DFT results

formula & case & functional & remark & oxygen K-edge photoabsorption cross section at peak 1 of 2 [Mb] & O K-edge XAS intensity at the top of peak 2 of 2 (as a cross section) [Mb] \\
\hline
a-InGaZnO$_4$ (low density, 5.53 g/cc) & O atom (neighbours Ga at 1.84 Å (which has 4 O), In at 2.16 Å (6 O), Zn at 2.19 Å (5 O), In at 2.32 Å (6 O)), no defects, quench #2, broadening = 1 eV, energy calibrated to expt. ZnO peak & r²SCAN with a full core hole & not checked against measurements; a learned potential made the glass & 0.94 & 1.01 \\